Relaxed structures from a DFT study of the reaction C3H8(g) → CH(CH3)2* + H* (dissociative adsorption; CH(CH3)2 goes to the In atom and H to the N atom) at two top atoms that face each other across a trough (bare In and bare N) on clean InN(10-10)

They can include metastable forms and reference structures, such as a clean host or a free molecule. Learned potentials proposed many of the starting structures, and made any amorphous part.

A slab (C3H24In48N48), relaxed in r2SCAN+rVV10 with the first 48 atoms held:
123
Lattice="14.1508 0 0 0 11.4112 0 0 0 25" pbc="T T F"
H 0 5.147 6
H 3.538 5.147 6
H 7.075 5.147 6
H 10.613 5.147 6
H 0 10.852 6
H 3.538 10.852 6
H 7.075 10.852 6
H 10.613 10.852 6
H 0 2.487 6.701
H 3.538 2.487 6.701
H 7.075 2.487 6.701
H 10.613 2.487 6.701
H 0 8.193 6.701
H 3.538 8.193 6.701
H 7.075 8.193 6.701
H 10.613 8.193 6.701
In 0 0 7.658
In 3.538 0 7.658
In 7.075 0 7.658
In 10.613 0 7.658
N 0 2.165 7.658
N 3.538 2.165 7.658
N 7.075 2.165 7.658
N 10.613 2.165 7.658
In 0 5.706 7.658
In 3.538 5.706 7.658
In 7.075 5.706 7.658
In 10.613 5.706 7.658
N 0 7.87 7.658
N 3.538 7.87 7.658
N 7.075 7.87 7.658
N 10.613 7.87 7.658
In 1.769 2.853 8.68
In 5.307 2.853 8.68
In 8.844 2.853 8.68
In 12.382 2.853 8.68
N 1.769 5.018 8.68
N 5.307 5.018 8.68
N 8.844 5.018 8.68
N 12.382 5.018 8.68
In 1.769 8.558 8.68
In 5.307 8.558 8.68
In 8.844 8.558 8.68
In 12.382 8.558 8.68
N 1.769 10.723 8.68
N 5.307 10.723 8.68
N 8.844 10.723 8.68
N 12.382 10.723 8.68
N 1.77 2.13 10.705
N 5.306 2.13 10.701
N 8.845 2.13 10.701
N 12.381 2.13 10.705
In 1.77 5.655 10.737
In 5.306 5.655 10.736
In 8.845 5.655 10.737
In 12.381 5.654 10.737
N 1.768 7.835 10.703
N 5.305 7.835 10.702
N 8.845 7.835 10.702
N 12.383 7.835 10.703
In 1.768 11.362 10.737
In 5.306 11.362 10.736
In 8.845 11.363 10.736
In 12.381 11.362 10.738
In 0 2.845 11.697
In 3.54 2.845 11.699
In 7.076 2.846 11.695
In 10.611 2.844 11.702
In 7.075 8.549 11.693
In 0 8.551 11.696
In 3.537 8.551 11.696
In 10.614 8.552 11.695
N 0 4.999 11.767
N 3.538 4.998 11.768
N 7.075 5 11.764
N 10.613 4.998 11.767
N -0.001 10.705 11.769
N 3.537 10.704 11.767
N 7.076 10.702 11.764
N 10.612 10.705 11.77
N 0 2.116 13.782
N 3.542 2.116 13.785
N 7.077 2.117 13.766
N 10.608 2.115 13.787
N 0 7.821 13.78
N 3.538 7.818 13.779
N 7.075 7.821 13.776
N 10.614 7.822 13.778
In 0 5.666 13.882
In 3.542 5.663 13.885
In 7.08 5.664 13.88
In 10.606 5.665 13.883
In -0.001 11.372 13.885
In 3.538 11.373 13.882
In 7.076 11.375 13.872
In 10.61 11.372 13.885
In 1.77 3 14.546
In 12.379 3.001 14.546
In 1.77 8.705 14.545
In 5.307 8.706 14.54
In 8.844 8.704 14.539
In 12.382 8.706 14.545
In 5.314 2.996 14.556
In 8.838 2.998 14.563
N 1.77 5.02 14.825
N 5.312 5.019 14.829
N 8.844 5.025 14.832
N 12.38 5.021 14.823
N 1.769 10.725 14.827
N 5.309 10.725 14.823
N 8.839 10.725 14.836
N 12.38 10.726 14.829
H 6.177 1.412 16.544
H 8.679 1.424 16.615
H 8.043 3.083 17.021
C 8.097 2.03 17.329
H 7.38 10.789 17.295
C 6.716 1.415 17.506
C 6.787 11.386 17.992
H 5.793 10.942 18.056
H 6.124 2.028 18.192
H 8.665 2.016 18.263
H 7.258 11.334 18.977

A slab (C3H24In48N48), relaxed in r2SCAN+rVV10 with the first 48 atoms held:
123
Lattice="14.1508 0 0 0 11.4112 0 0 0 25" pbc="T T F"
H 0 5.147 6
H 3.538 5.147 6
H 7.075 5.147 6
H 10.613 5.147 6
H 0 10.852 6
H 3.538 10.852 6
H 7.075 10.852 6
H 10.613 10.852 6
H 0 2.487 6.701
H 3.538 2.487 6.701
H 7.075 2.487 6.701
H 10.613 2.487 6.701
H 0 8.193 6.701
H 3.538 8.193 6.701
H 7.075 8.193 6.701
H 10.613 8.193 6.701
In 0 0 7.658
In 3.538 0 7.658
In 7.075 0 7.658
In 10.613 0 7.658
N 0 2.165 7.658
N 3.538 2.165 7.658
N 7.075 2.165 7.658
N 10.613 2.165 7.658
In 0 5.706 7.658
In 3.538 5.706 7.658
In 7.075 5.706 7.658
In 10.613 5.706 7.658
N 0 7.87 7.658
N 3.538 7.87 7.658
N 7.075 7.87 7.658
N 10.613 7.87 7.658
In 1.769 2.853 8.68
In 5.307 2.853 8.68
In 8.844 2.853 8.68
In 12.382 2.853 8.68
N 1.769 5.018 8.68
N 5.307 5.018 8.68
N 8.844 5.018 8.68
N 12.382 5.018 8.68
In 1.769 8.558 8.68
In 5.307 8.558 8.68
In 8.844 8.558 8.68
In 12.382 8.558 8.68
N 1.769 10.723 8.68
N 5.307 10.723 8.68
N 8.844 10.723 8.68
N 12.382 10.723 8.68
N 1.769 2.13 10.702
N 5.308 2.129 10.7
N 8.845 2.131 10.703
N 12.383 2.13 10.704
In 1.769 5.654 10.737
In 5.307 5.655 10.737
In 8.843 5.654 10.737
In 12.383 5.655 10.738
N 1.767 7.834 10.702
N 5.307 7.835 10.703
N 8.845 7.835 10.703
N 12.382 7.836 10.704
In 1.768 11.363 10.736
In 5.307 11.362 10.736
In 8.845 11.363 10.736
In 12.382 11.361 10.738
In 0.001 2.846 11.698
In 3.54 2.845 11.695
In 7.074 2.845 11.698
In 10.614 2.846 11.696
In 3.536 8.549 11.694
In 0 8.551 11.697
In 7.077 8.55 11.695
In 10.612 8.551 11.697
N 0 4.999 11.769
N 3.538 5 11.767
N 7.075 4.999 11.768
N 10.613 4.999 11.768
N 0.001 10.704 11.769
N 3.537 10.702 11.764
N 7.076 10.704 11.767
N 10.613 10.705 11.769
N 0.003 2.116 13.783
N 3.544 2.118 13.767
N 7.073 2.117 13.777
N 10.616 2.116 13.78
N 0.003 7.823 13.782
N 3.532 7.82 13.778
N 7.079 7.82 13.779
N 10.61 7.823 13.783
In 0.006 5.666 13.886
In 3.54 5.664 13.884
In 7.069 5.664 13.886
In 10.61 5.667 13.884
In -0.001 11.373 13.884
In 3.538 11.376 13.873
In 7.073 11.374 13.879
In 10.613 11.373 13.884
In 1.778 2.995 14.544
In 8.843 2.999 14.541
In 12.384 3.004 14.546
In 1.77 8.713 14.547
In 5.305 8.699 14.537
In 8.842 8.712 14.549
In 12.382 8.704 14.546
In 5.307 3.004 14.563
N 1.772 5.016 14.832
N 5.304 5.028 14.842
N 8.842 5.018 14.827
N 12.383 5.024 14.824
N 1.772 10.734 14.832
N 5.304 10.718 14.822
N 8.841 10.732 14.832
N 12.382 10.724 14.827
H 5.152 1.368 16.242
H 3.311 3.077 16.931
H 2.912 1.358 17.222
C 5.036 1.776 17.264
H 5.692 2.648 17.382
C 3.585 2.177 17.496
H 6.52 0.342 17.94
H 4.855 11.188 18.048
C 5.5 0.648 18.177
H 3.412 2.414 18.548
H 5.463 0.959 19.223

A slab (C3H24In48N48), relaxed in r2SCAN+rVV10 with the first 48 atoms held:
123
Lattice="14.1508 0 0 0 11.4112 0 0 0 25" pbc="T T F"
H 0 5.147 6
H 3.538 5.147 6
H 7.075 5.147 6
H 10.613 5.147 6
H 0 10.852 6
H 3.538 10.852 6
H 7.075 10.852 6
H 10.613 10.852 6
H 0 2.487 6.701
H 3.538 2.487 6.701
H 7.075 2.487 6.701
H 10.613 2.487 6.701
H 0 8.193 6.701
H 3.538 8.193 6.701
H 7.075 8.193 6.701
H 10.613 8.193 6.701
In 0 0 7.658
In 3.538 0 7.658
In 7.075 0 7.658
In 10.613 0 7.658
N 0 2.165 7.658
N 3.538 2.165 7.658
N 7.075 2.165 7.658
N 10.613 2.165 7.658
In 0 5.706 7.658
In 3.538 5.706 7.658
In 7.075 5.706 7.658
In 10.613 5.706 7.658
N 0 7.87 7.658
N 3.538 7.87 7.658
N 7.075 7.87 7.658
N 10.613 7.87 7.658
In 1.769 2.853 8.68
In 5.307 2.853 8.68
In 8.844 2.853 8.68
In 12.382 2.853 8.68
N 1.769 5.018 8.68
N 5.307 5.018 8.68
N 8.844 5.018 8.68
N 12.382 5.018 8.68
In 1.769 8.558 8.68
In 5.307 8.558 8.68
In 8.844 8.558 8.68
In 12.382 8.558 8.68
N 1.769 10.723 8.68
N 5.307 10.723 8.68
N 8.844 10.723 8.68
N 12.382 10.723 8.68
N 1.768 2.13 10.702
N 5.308 2.129 10.701
N 8.844 2.131 10.703
N 12.383 2.13 10.704
In 1.769 5.655 10.737
In 5.307 5.655 10.737
In 8.843 5.654 10.738
In 12.382 5.655 10.738
N 1.767 7.835 10.702
N 5.307 7.835 10.703
N 8.845 7.835 10.703
N 12.382 7.836 10.704
In 1.767 11.363 10.736
In 5.307 11.361 10.736
In 8.845 11.363 10.736
In 12.382 11.361 10.738
In 0.002 2.845 11.699
In 3.54 2.846 11.695
In 7.074 2.845 11.699
In 10.613 2.845 11.696
In 3.536 8.549 11.694
In 7.076 8.55 11.695
In 0 8.551 11.697
In 10.613 8.551 11.697
N 0 4.999 11.769
N 3.538 5 11.766
N 7.075 4.999 11.768
N 10.613 4.999 11.768
N 0.001 10.704 11.77
N 3.537 10.702 11.763
N 7.076 10.703 11.766
N 10.613 10.705 11.77
N 0.003 2.116 13.784
N 3.544 2.118 13.767
N 7.073 2.117 13.779
N 10.615 2.116 13.781
N 0.003 7.823 13.782
N 3.532 7.82 13.777
N 7.079 7.819 13.779
N 10.611 7.823 13.782
In 0.006 5.666 13.886
In 3.539 5.663 13.882
In 7.068 5.663 13.886
In 10.611 5.667 13.883
In -0.001 11.373 13.885
In 3.537 11.376 13.871
In 7.074 11.373 13.878
In 10.612 11.373 13.886
In 1.778 2.995 14.546
In 8.843 2.999 14.543
In 12.385 3.004 14.546
In 1.77 8.712 14.547
In 5.305 8.697 14.538
In 8.842 8.709 14.548
In 12.382 8.704 14.546
In 5.307 3.003 14.565
N 1.771 5.016 14.83
N 5.304 5.028 14.841
N 8.842 5.019 14.826
N 12.383 5.024 14.824
N 1.773 10.733 14.832
N 5.303 10.715 14.816
N 8.841 10.73 14.832
N 12.382 10.724 14.828
H 5.148 1.364 16.231
H 3.303 3.056 16.936
H 2.899 1.336 17.204
C 5.025 1.75 17.262
H 5.682 2.617 17.402
C 3.572 2.149 17.492
H 6.504 0.302 17.924
H 4.84 11.143 17.998
C 5.48 0.602 18.155
H 3.395 2.374 18.546
H 5.428 0.89 19.207
